1. H-covered Ge(001)-2×1, with its top layer of Si, band of the bend of H bonded to two Si (the lower in wavenumber of 2 such; one mode per cell) at the reacting site after the step H* + H* → H2(g) (with both atoms from the first of two neighbouring top atoms that aren't dimerised (SiH-H and SiH-H); each site atom also has an outer H), 2.6 nm² cell: GGA-PBEsol (remark: not checked against measurements; the product may have lower forms; rough, from few k-points) infrared intensity per cell, sum of the two in-plane polarizations 75 km/mol